Simulation summary

P4Ta2O11 [P-1]; DFT-PBEsol (remark: doubtful); me*: 2.08 m_0
Sr3CaMg4O8 [Pm]; DFT-r2SCAN; me*: 0.39 m_0
Al7P4As3 [R3m]; vdW-DF-C09; me*: 0.34 m_0
AsTaO4 [Cmc2_1]; DFT-r2SCAN; me*: 2.40 m_0
LuGa3C3 [Cc]; r2SCAN+SOC; me*: 0.59 m_0
ramsdellite-type TiO2, uniaxially strained by -1.5% along [010]; DFT-r2SCAN; me*: 2.59 m_0 [lab value: unstrained TiO2 (anatase, I41/amd): electron mass 1 m_e (single crystal)]
Mg2CuAlS4 [I-42m]; mTASK; me*: 0.40 m_0
ScY6GaN8 [P3m1]; DFT (LDA); me*: 0.46 m_0
Mg3Se2Te [P3m1]; DFT-HSE06; me*: 0.21 m_0
KCN5O2 [Cc]; DFT-HSE06 (remark: doubtful); me*: 5.77 m_0
C2H4N2Te2 [P2_1/c]; DFT-r2SCAN; me*: 1.08 m_0
K3Ca2F7 [I4/mmm]; TM; me*: 0.58 m_0
C10H12As2O8S2 [P-1]; HISS; me*: 1.28 m_0
CaMgPb2P4 [I-4]; DFT-PBEsol; me*: 0.11 m_0
Mg3Zn3S2Se4 [P3m1], at p = 2 GPa; DFT-HSE06; me*: 0.19 m_0
In2GaSe2S [P3m1], at p = 1 GPa; rev-vdW-DF2; me*: 0.07 m_0